Simulation summary

crystal & system & functional & remark & result \\
\hline
gaseous In(acac)3 & name: tris(acetylacetonato)indium & G0W0@ωB97X-D3(BJ)//ωB97X-D3(BJ) & not checked against measurements & ionisation energy of occupied level 20, counted from the highest, degenerate levels grouped 19.0 eV; ionisation energy of occupied level 21, counted from the highest, degenerate levels grouped 22.4 eV; ionisation energy of occupied level 22, counted from the highest, degenerate levels grouped 23.3 eV; ionisation energy of occupied level 23, counted from the highest, degenerate levels grouped 23.5 eV; ionisation energy of occupied level 24, counted from the highest, degenerate levels grouped 23.7 eV; ionisation energy of occupied level 25, counted from the highest, degenerate levels grouped 24.1 eV \\
gaseous InCl2(NEt2) & name: dichloro(diethylamido)indium & G0W0@ωB97X-D3(BJ)//ωB97X-D3(BJ) & not checked against measurements & ionisation energy of occupied level 20, counted from the highest, degenerate levels grouped 25.5 eV; ionisation energy of occupied level 21, counted from the highest, degenerate levels grouped 25.8 eV; ionisation energy of occupied level 22, counted from the highest, degenerate levels grouped 25.9 eV; ionisation energy of occupied level 23, counted from the highest, degenerate levels grouped 28.0 eV \\